DFT results

In the lab, Pd (fcc, Fm-3m) shows a mean surface energy of 2.1 J/m². Within PET-OMat-S (machine-learned potential), face-centered cubic palladium (111) (d_slab = 20.1 Å) is found to have a surface energy of 1.3 J/m². Within SevenNet-0 (machine-learned potential), MoW₂Si₆ (100) in Fmmm (d_slab = 9.1 Å) is found to have a surface energy of 1.3 J/m². Within PBEsol, AlOs₂Ta (110) in Fm-3m (d_slab = 8.7 Å) is found to have a mean distance to the nearest neighbour of 2.603 Å, a distance between the film's outermost nuclei of 6.844 Å and a shortest distance between two atoms of 2.551 Å. ordered Ga₀.₅Al₀.₅N in Pmn2₁ was studied in PBEsol, where its theoretical smallest direct gap equals 2.895 eV. Si₄C₃Ge (010) in Cm (d_slab = 4.8 Å) was studied in PBEsol, where its theoretical band gap equals 0.0 eV. Al₂GaPAs₂ (11-20) in P3m1 (d_slab = 7.9 Å) was studied in HSE06@PBE, where its theoretical smallest direct gap equals 2.105 eV. The neutral v(Cd) defect in zinc-blende cadmium oxide (32-site supercell) was studied in PBE, where its mean outward shift of the defect site's first shell of neighbours equals 0.267 Å and its largest shift of a host atom equals 0.267 Å. Within PBE+D3(BJ), the neutral v(Mo) defect in TaMoS₄ in P-6m2 (24-site supercell) is found to have a density of states within about 0.4 eV of the Fermi level of 0.684 states/eV per atom. Within PBE, Si₂P₂O in Cmc2₁ is found to have a bulk modulus of 38 GPa. Within r2SCAN, Ni₃CoHf₆Si₆ in Cm is found to have a volume of 15 Å³ per atom. GeSi₂N₄ in P2₁/m was studied in LDA (remark: doubtful: it includes the strain energy of another functional's geometry), where its formation energy equals -1.1 eV per atom. Experiment gives GaS (P63/mmc) an ionisation energy of 6.5 eV. Within r2SCAN+rVV10, a sheet of GaS in R-3m (2 layers) is found to have an ionization potential of 6.2 eV. NbZr₃Hf₂N₆ in P2/m was studied in r2SCAN, where its density of states within about 0.4 eV of the Fermi level equals 0.298 states/eV per atom. Within PBEsol, the (100) surface of In2GaN3 in Cmc21 (5.2 Å film) is found to have an ionization potential of 5.0 eV. Within PW91, potassium tetrachloroaurate (100) in I4/mcm (d_slab = 10.6 Å) is found to have an electron affinity of 5.6 eV. Within MACE-MPA-0 (machine-learned potential), the neutral v(Li) defect in ilmenite-type lithium tantalate (pure-element reservoirs, 40-atom supercell) is found to have a formation energy of 4.1 eV.